Simulation summary

| Crystal | Space group | System | Functional | Remark | Result |
|---|---|---|---|---|---|
| V4MoPt5 | P4/mmm, no. 123 | (101) facet, 10.6 Å thick film | DFT-r2SCAN | doubtful: the cell isn't fully relaxed | average DOS within approximately ±0.2 eV of the Fermi level 0.783 states/eV per atom; spin polarization near EF 12.31 %; largest local magnetic moment (spin contribution) 1.944 Bohr magnetons |
| V4W3Mn | P4/mmm, no. 123 | (110) facet, 8.5 Å thick film | DFT (LDA) | - | average DOS within approximately ±0.2 eV of the Fermi level 0.895 states/eV per atom |